Calculated properties

compound & space group & functional & result \\
\hline
Sc2Zr3Al3 & Pm & DFT-r2SCAN & average Bader charge of Sc 1.29 e; average Bader charge of Zr 0.48 e; average Bader charge of Al -1.34 e \\
Mn2Pd3Au2 & C2/m & DFT-r2SCAN & average Bader charge of Mn 0.99 e; average Bader charge of Pd -0.32 e; average Bader charge of Au -0.51 e \\
ScRuPdIn & F$\bar{4}$3m, #216 & DFT-r2SCAN & average Bader charge of Sc 1.58 e; average Bader charge of Ru -0.99 e; average Bader charge of Pd -0.94 e; average Bader charge of In 0.36 e \\
LiMoCl$_6$ & P1, #1 & r2SCAN+U+rVV10 & average Bader charge of Li 0.91 e; average Bader charge of Mo 2.16 e; average Bader charge of Cl -0.51 e \\
Au2Ga & Cmc21 & DFT-r2SCAN & average Bader charge of Au -0.36 e; average Bader charge of Ga 0.73 e \\
La$_3$AsO$_3$ & C2/m, #12 & DFT-r2SCAN & average Bader charge of La 1.97 e; average Bader charge of As -1.75 e; average Bader charge of O -1.39 e \\
Pt$_2$As & P6$_3$/mmc, #194 & DFT-r2SCAN & average Bader charge of Pt -0.22 e; average Bader charge of As 0.44 e \\
Ba$_6$PtAgAu & P$\bar{3}$1c, #163 & DFT-r2SCAN & average Bader charge of Ba 0.89 e; average Bader charge of Pt -1.98 e; average Bader charge of Ag -1.66 e; average Bader charge of Au -1.70 e \\
Sr$_2$MgPt & Cmcm, #63 & DFT-r2SCAN & average Bader charge of Sr 1.20 e; average Bader charge of Mg 0.33 e; average Bader charge of Pt -2.72 e \\
Li2CePaSe4 & P2/m & DFT-r2SCAN & average Bader charge of Li 0.91 e; average Bader charge of Ce 1.72 e; average Bader charge of Pa 1.92 e; average Bader charge of Se -1.36 e \\
Sr$_3$Cu$_6$Ga$_5$ & Immm, #71 & DFT-r2SCAN & average Bader charge of Sr 1.33 e; average Bader charge of Cu -0.38 e; average Bader charge of Ga -0.34 e \\
CoNiPt$_2$ & P4/mmm, #123 & DFT-r2SCAN & average Bader charge of Co 0.66 e; average Bader charge of Ni 0.37 e; average Bader charge of Pt -0.51 e \\
Sc3Al5 & Pnma & DFT-r2SCAN & average Bader charge of Sc 1.35 e; average Bader charge of Al -0.81 e \\
KCuMnCl$_6$ & C2, #5 & r2SCAN+U+rVV10 & average Bader charge of K 0.87 e; average Bader charge of Cu 1.03 e; average Bader charge of Mn 1.61 e; average Bader charge of Cl -0.59 e \\
Rh$_3$Pt$_8$Cu$_2$ & P$\bar{1}$, #2 & DFT-r2SCAN & average Bader charge of Rh 0.17 e; average Bader charge of Pt -0.17 e; average Bader charge of Cu 0.41 e \\
NbIr8 & I4/mmm & DFT-r2SCAN & average Bader charge of Nb 1.65 e; average Bader charge of Ir -0.21 e \\
Sc$_4$NiAu$_3$ & P4/mmm, #123 & DFT-r2SCAN & average Bader charge of Sc 1.61 e; average Bader charge of Ni -1.54 e; average Bader charge of Au -1.63 e \\
CoSi$_{64}$ & R$\bar{3}$m, #166 & DFT-r2SCAN & average Bader charge of Co -0.10 e; average Bader charge of Si 0.00 e \\
CaMnN3 & Cmcm & DFT-r2SCAN & average Bader charge of Ca 1.56 e; average Bader charge of Mn 1.34 e; average Bader charge of N -0.97 e \\
AgAu$_7$Zn$_2$ & I4/mmm, #139 & DFT-r2SCAN & average Bader charge of Ag 0.29 e; average Bader charge of Au -0.23 e; average Bader charge of Zn 0.66 e \\
V$_5$Cr$_3$ & P4/mmm, #123 & DFT-r2SCAN & average Bader charge of V 0.31 e; average Bader charge of Cr -0.51 e \\
BaV$_2$O$_6$ & P2$_1$/c, #14 & DFT-r2SCAN & average Bader charge of Ba 1.69 e; average Bader charge of V 2.30 e; average Bader charge of O -1.05 e \\
Ca$_2$AgAu$_3$ & Cm, #8 & DFT-r2SCAN & average Bader charge of Ca 1.45 e; average Bader charge of Ag -0.36 e; average Bader charge of Au -0.85 e \\
NiAs-type NiBi & - & DFT-r2SCAN & average Bader charge of Ni -0.18 e; average Bader charge of Bi 0.18 e \\
ScMgPt$_2$Ga$_4$ & Amm2, #38 & DFT-r2SCAN & average Bader charge of Sc 1.62 e; average Bader charge of Mg 1.62 e; average Bader charge of Pt -1.83 e; average Bader charge of Ga 0.10 e \\
Ba$_{12}$MgAg$_5$ & Immm, #71 & DFT-r2SCAN & average Bader charge of Ba 0.78 e; average Bader charge of Mg -1.67 e; average Bader charge of Ag -1.45 e \\
Nb$_4$C$_2$BiAs & P$\bar{6}$m2, #187 & DFT-r2SCAN & average Bader charge of Nb 1.40 e; average Bader charge of C -1.88 e; average Bader charge of Bi -0.68 e; average Bader charge of As -1.14 e \\
CaFeIrP$_2$ & I$\bar{4}$m2, #119 & DFT-r2SCAN & average Bader charge of Ca 1.41 e; average Bader charge of Fe 0.43 e; average Bader charge of Ir -0.73 e; average Bader charge of P -0.55 e \\
CaAsO$_3$ & Cmcm, #63 & DFT-r2SCAN & average Bader charge of Ca 1.64 e; average Bader charge of As 2.15 e; average Bader charge of O -1.27 e \\
K$_2$AgTaS$_4$ & Fddd, #70 & r2SCAN+rVV10 & average Bader charge of K 0.84 e; average Bader charge of Ag 0.31 e; average Bader charge of Ta 1.99 e; average Bader charge of S -1.00 e \\
C$_8$H$_6$O$_5$Zn & C2/c, #15 & r2SCAN+rVV10 & average Bader charge of Zn 1.44 e; average Bader charge of H 0.28 e; average Bader charge of C 0.41 e; average Bader charge of O -1.27 e \\
La$_2$PTe & R3m, #160 & r2SCAN+rVV10 & average Bader charge of La 1.58 e; average Bader charge of P -1.87 e; average Bader charge of Te -1.28 e \\